Calculated properties

1. Si(100)-(2×1) with H-Si-Si-H dimers versus OH-terminated amorphous SiO2 (4.1 groups/nm²), initial uptake of tricarbonyl(1,3-cyclohexadiene)ruthenium with no inhibitor, precursor pressure of 10 Pa: transition-state theory on rev-vdW-DF2//r2SCAN+rVV10 (no better than guessing on published processes) (remark: this method missed its lab check on sticking probabilities; first steps on ideal surfaces, not a film's selectivity; one patch of a glass that a learned potential made; the limits are for a further step that takes 1 s or no time; the slab has a lower form; this approach missed its lab check on selectivity; uptake on SiO2 may be too low) lower limit of the log10 uptake rate ratio (H-terminated Si/SiO2) at 150 °C -11.1, lower limit of the log10 uptake rate ratio (H-terminated Si/SiO2) at 250 °C -9.3, lower limit of the log10 uptake rate ratio (H-terminated Si/SiO2) at 350 °C -7.6, log10 uptake rate ratio (H-terminated Si/SiO2, 150 °C, upper bound) 0.3, log10 uptake rate ratio (H-terminated Si/SiO2, 250 °C, upper bound) 2.3, log10 uptake rate ratio (H-terminated Si/SiO2, 350 °C, upper bound) 2.0